Computed values

gas-phase reaction Si(CH3)3(N(C(CH3)(NCH3))(CH3)) → Si(CH2)(CH3)(N(C(CH3)(NCH3))(CH3)) + CH4; optB88-vdW//PBE0-D3(BJ) (remark: the same calculation in ωB97M-V missed its lab check on main-group barriers); activation enthalpy of an individual reaction step at 298 K: 299.2 kJ/mol